Simulation summary

formula; symmetry; system; method; remark; surface energy [J/m²]; expt.
Ta9Au2; I4/mmm, #139; (107) face; r2SCAN; -; 2.48; -
Pd2Cu8AgAu13; Cmmm, #65; (113) face; r2SCAN; -; 1.16; -
NaCoGa6; P4/mmm, #123; (210) face, NSP calculation; r2SCAN; -; 0.87; -
CoZn3; I4/mmm, #139; (213) face; r2SCAN+rVV10; -; 1.76; -
K8Gd8O13N3H3; R-3m; (11-20) surface; r2SCAN; -; 0.88; -
IrTa7Nb7ReO40; P1, #1; (010) face; r2SCAN; may be polar; 0.86; -
ThAuIn; F-43m, #216; (110) face; r2SCAN; -; 1.43; -
Bi5Se8; R-3m, #166; (0001) face; r2SCAN+rVV10; -; 0.15; -
ScNb2Os4Al; P4/mmm, #123; (111) face; r2SCAN; -; 3.10; -
RbAg7Bi8F32; P4/mmm; (110) surface; r2SCAN; -; 0.67; -
Cs2NaGdHF5; Amm2; (011) surface; r2SCAN; -; 0.35; -
Rb4AsBr3; P21, #4; (001) face; r2SCAN+rVV10; -; 0.16; -
CsCuSc2Se4; Cmcm, #63; (010) face; r2SCAN+rVV10; -; 0.57; -
HfGe; I41/amd, #141; (110) face; r2SCAN; -; 1.10; -
Ni3Zr8IrN8Se8; R-3m, #166; (01-15) face; r2SCAN; -; 0.93; -
MgAl2O4; I41/amd; (001) surface; r2SCAN; -; 1.67; MgAl2O4 (spinel, Fd-3m): mean surface energy = 1.8 J/m² (surface enthalpy, derived indirectly, oxide melt solution calorimetry)
Ta3NbN4; P-62m, #189; (20-21) face; r2SCAN; -; 2.57; -
ZrOSe; P213, #198; (221) face; r2SCAN+rVV10; -; 1.00; -
Ra2P; I-42d, #122; (112) face; r2SCAN+D4; -; 0.40; -
Ag3TaS4; P-43m, #215; (311) face; r2SCAN; may be polar; 0.50; -
AlPoI; P21/c; (100) surface; r2SCAN+rVV10; -; 0.11; -
Ba2MgMoO6; Fm-3m; (100) surface; r2SCAN+rVV10; -; 1.37; -
RaBiO3; Pm-3m, #221; (310) face; r2SCAN+rVV10; -; 0.86; -
ZrCu5; F-43m, #216; (100) face; r2SCAN; -; 1.78; -